{"compound": "TiSSe", "system": "freestanding sheet, lattice parameters set to SnSSe values", "method": "HSE", "calculated Eg [eV]": 1.1}